| compound | system | method | remark | mean phonon-defect scattering rate from the force-constant change alone (2 THz) [ns⁻¹] | mean phonon-defect scattering rate from the force-constant change alone (3 THz) [ns⁻¹] | mean phonon-defect scattering rate from the force-constant change alone (4 THz) [ns⁻¹] | mean phonon-defect scattering rate from the force-constant change alone (6 THz) [ns⁻¹] | mean phonon-defect scattering rate from the force-constant change alone (8 THz) [ns⁻¹] | mean phonon-defect scattering rate from the force-constant change alone (12 THz) [ns⁻¹] |
|---|---|---|---|---|---|---|---|---|---|
| 4H-SiC | copper in an interstitial position, 4H polytype, charge +1, no free-carrier scattering, 1e20 defects/cm³ | HSE06 (partly with r²SCAN force constants) + T-matrix and Boltzmann transport | the same calculation in r2SCAN missed its lab check on dopants that give free carriers; the defect's scattering is probably a little low; from a small supercell, whose images affect the defect strongly | 0.073 | 0.41 | 1.5 | 11 | 54 | 100 |